Sr₂CaS₃ (space group P3̄m1) / DFT (r2SCAN) / a 4.191 angstrom / c 10.28 angstrom / theoretical density 3.309 g/cm³ / ⟨d_NN⟩ 2.948 angstrom / average bond length from Sr to its 6 closest atoms 2.999 angstrom
Mg2YSi2 (space group P4/mmm), -0.8% biaxial strain in the (001) plane / DFT (r2SCAN) / a 4.139 angstrom / c 5.799 angstrom / theoretical density 3.237 g/cm³ / ⟨d_NN⟩ 2.627 angstrom / shortest Y–neighbor distance in the first coordination shell 3.141 angstrom / largest Y–ligand distance in the first coordination shell 3.141 angstrom
Sn₅S₂Se₂Te (space group R3m), +1.2% biaxial strain parallel to (101̄0) / DFT (r2SCAN) / a 4.213 angstrom / c 54.30 angstrom / theoretical density 5.572 g/cm³ / ⟨d_NN⟩ 2.834 angstrom / shortest Sn–neighbor distance in the first coordination shell 2.742 angstrom / largest Sn–ligand distance in the first coordination shell 3.381 angstrom
AlB₄N₅ (space group Imm2), at 6 gigapascals / DFT (r2SCAN) / a 2.641 angstrom / length of lattice vector b 13.33 angstrom / c 3.748 angstrom / theoretical density 3.530 g/cm³ / ⟨d_NN⟩ 1.584 angstrom / shortest Al–neighbor distance in the first coordination shell 1.775 angstrom